[PBEsol] Rb2PdOSe [Imm2], +5.4% shear strain between [010] and [001]: minimum optical phonon frequency ω_min at the Γ point (imaginary modes negative) = 49.10 cm-1
[r2SCAN] Ca2LaTaO6 [R-3], at 10 GPa: minimum optical phonon frequency ω_min at the Γ point (imaginary modes negative) = 91.92 cm-1, one-third of the trace of the high-frequency dielectric tensor = 4.121, isotropically averaged refractive index n(λ → ∞) = 2.030, Δn (n_e − n_o) = -0.031
[PBEsol] Ti2PtPd3 [Pmm2]: minimum optical phonon frequency ω_min at the Γ point (imaginary modes negative) = 68.40 cm-1, electron-phonon interaction constant lambda = 0.415, mean free path of electrons at 300 K = 5.277 nm
[r²SCAN+D3(BJ)] Br₆Cu₂Te [R3̄], under uniaxial strain of +1.2% in the [11̄00] direction: minimum optical phonon frequency ω_min at the Γ point (imaginary modes negative) = 44.77 cm-1
[MACE-MPA-0 (machine-learned potential)] HfIn₂O₆Zn [R3]: minimum optical phonon frequency ω_min at the Γ point (imaginary modes negative) = 100.4 cm-1
[MACE-MPA-0 (machine-learned potential)] PtPdSi [P4/nmm]: minimum optical phonon frequency ω_min at the Γ point (imaginary modes negative) = -46.78 cm-1
[HSE06] N₂Ra [C2/c]: minimum optical phonon frequency ω_min at the Γ point (imaginary modes negative) = 59.49 cm-1
[PBEsol] ordered LiIn₀.₅Ga₀.₅O₂ [I4̄], external pressure of 6 GPa: minimum optical phonon frequency ω_min at the Γ point (imaginary modes negative) = 144.5 cm-1
[PBE0+SOC] NbIrSi [F-43m]: minimum optical phonon frequency ω_min at the Γ point (imaginary modes negative) = 239.0 cm-1
[PET-OMat-S+D3(BJ) (machine-learned potential)] Ag₂CO₃ [P2₁/m]: minimum optical phonon frequency ω_min at the Γ point (imaginary modes negative) = 19.45 cm-1
[PET-MAD-S 1.6 (machine-learned potential)] Al₆As₄GaSb₃ [C2/m]: minimum optical phonon frequency ω_min at the Γ point (imaginary modes negative) = 39.90 cm-1
[r2SCAN] Pb₄S₅Zn [R3̄m]: minimum optical phonon frequency ω_min at the Γ point (imaginary modes negative) = -50.02 cm-1
[r2SCAN] Co₂CuW [I4/mmm], constrained to the WRh₂Cu lattice: minimum optical phonon frequency ω_min at the Γ point (imaginary modes negative) = 123.4 cm-1
[PET-MAD-S 1.6+D3(BJ) (machine-learned potential)] LaH2Br [R-3m]: minimum optical phonon frequency ω_min at the Γ point (imaginary modes negative) = 42.21 cm-1
[r2SCAN] CsH₂I [Pmmn], biaxially strained by +2.4% in the (001) plane, cell otherwise fixed: minimum optical phonon frequency ω_min at the Γ point (imaginary modes negative) = -153.1 cm-1, one-third of the trace of the high-frequency dielectric tensor = 2.571, isotropically averaged refractive index n(λ → ∞) = 1.603
[PBEsol] I₃K₂Rb [P3̄m1]: minimum optical phonon frequency ω_min at the Γ point (imaginary modes negative) = 40.27 cm-1, one-third of the trace of the high-frequency dielectric tensor = 2.927, isotropically averaged refractive index n(λ → ∞) = 1.711, Δn (n_e − n_o) = 0.001
[MACE-MPA-0 (machine-learned potential)] InMg₂Ru [P6₃/mmc]: minimum optical phonon frequency ω_min at the Γ point (imaginary modes negative) = 59.20 cm-1
[PBEsol] Ca2Mg2Au4AlGa [C222], -1.5% biaxial strain in the (010) plane: minimum optical phonon frequency ω_min at the Γ point (imaginary modes negative) = 37.43 cm-1
[revPBE0] GeO₆SnTi [P312]: minimum optical phonon frequency ω_min at the Γ point (imaginary modes negative) = 111.3 cm-1
[PET-OMAD-S (machine-learned potential)] Pb5S4Se [I4/mmm]: minimum optical phonon frequency ω_min at the Γ point (imaginary modes negative) = 22.20 cm-1
[r2SCAN] MgAg2SnS4 [P-42m]: minimum optical phonon frequency ω_min at the Γ point (imaginary modes negative) = 30.17 cm-1, orientation-averaged phonon thermal conductivity at 300 K = 1.246 W m⁻¹ K⁻¹, 300 K lattice thermal conductivity (LTC) transverse to the c axis = 1.415 W m⁻¹ K⁻¹
[PET-OMat-S (machine-learned potential)] stannite Ag₂CdSe₄Sn, (110) in-plane biaxial strain of +4.5%: minimum optical phonon frequency ω_min at the Γ point (imaginary modes negative) = 32.46 cm-1
[MACE-MPA-0 (machine-learned potential)] NbO₄Sr₂ [I4/mmm], under uniaxial strain of -1% in the [110] direction: minimum optical phonon frequency ω_min at the Γ point (imaginary modes negative) = 57.62 cm-1
[HSE06] Be2Hg4TeSe5 [Cm]: minimum optical phonon frequency ω_min at the Γ point (imaginary modes negative) = 28.70 cm-1